Computed values

A C atom (in C5HF6O2; bonded to H and 2 C) of reacted hexafluoroacetylacetone (enol) (split into C5HF6O2 (on In and Zn) and H (on O)) on bare amorphous InGaZnO4 (coverage 0.86 per nm²) was studied in r2SCAN+rVV10 (remark: one small patch, and a learned potential made the glass; other products may be lower), where its C–H bond length equals 1.08 angstrom, its min. C-C bond distance equals 1.41 angstrom, its longest C-C bond distance equals 1.42 angstrom and its Δz above the uppermost heavy atom of the adsorbate-free surface equals 0.9 angstrom. rock-salt AlN co-doped with 25 at.% Ca and 12.5 at.% Ta (cation basis) (fully relaxed, single Al30Ca12Ta6N48 SQS) was studied in GGA-PBEsol (remark: not checked against measurements), where its lattice constant a equals 4.379 angstrom.